First-principles data

1. W₅Pt (space group Cmmm, orthorhombic): HISS theoretical band gap 0.00 eV